At the DFT (r2SCAN) level, an O atom (bonded to 3 In; 2.79 Å from the defect) at interstitial H (charge -1; as H on metal; nearest metals Zn at 1.6 Å, Ga at 2.0 Å, Zn at 3.0 Å, Zn at 3.1 Å and In at 3.2 Å) in amorphous InGaZnO4 with a low mass density of 5.53 g cm⁻³ (remark: such values missed their lab check; a learned potential made the glass; usually not the lowest form at this charge) shows a ¹⁷O quadrupole coupling constant (C_Q) of 3.25 MHz and a quadrupole asymmetry parameter η of 0.29.